First-principles data

- cubic zirconium aluminum oxide Zr$_3$Al$_2$O (space group P4$_1$32): r2SCAN net magnetic moment 0.0 μB/atom